Simulation summary

wurtzite Al0.67Sc0.33N(0001) film sandwiched between Ti-terminated TiN(111) electrodes under short-circuit conditions, 8 cation planes thick, ordered alloy with zigzag chains of the rarer cation, rock-salt TiN strained to fit the film, single domain, with Al in place of the metal of the electrode's first plane at its top interface, polarized away from the top interface by r2SCAN+rVV10 (remark: not checked against measurements; the electrode is strained by up to 5.6%; an interface reacted) -> modification-induced shift of the top electron barrier height relative to the unmodified interface -0.16 eV
shorted metal-ferroelectric-metal structure of Pca2_1 Hf0.5Zr0.5O2(001) with Ti-terminated TiN(111) as top and bottom electrodes, t = 8 cation planes, cation-ordered alloy, rock-salt TiN strained to lattice-match the film, sharp single-domain model, P measured from the cubic fluorite phase, Mo substituted for the electrode metal in its first plane at the top interface, P directed away from the top interface by PBEsol on r2SCAN+rVV10 geometries (remark: not checked against measurements; the film became distorted at an interface; the reference film became distorted at an interface) -> modification-induced shift of the top electron barrier height relative to the unmodified interface 0.37 eV